How well do first-principles methods describe half-Heusler FeNiSb?

### Net moment
| source | value | notes |
|---|---|---|
| r²SCAN | 0 μB/atom | calculated |
| lab | 0.787 μB | saturation moment per atom, C1_b half-Heusler |